DFT-PBEsol predicts that the band of the Si-Cl stretch of Cl bonded to Si (one mode per cell) at the reacting site before the step H(g) + Cl* → HCl(g) (at a surface Si atom) on Cl-passivated Si(001)-2×1 (2.4 nm² supercell) (remark: not checked against measurements) has an infrared intensity I⊥ (per cell, field perpendicular to the surface plane) of 11 km/mol.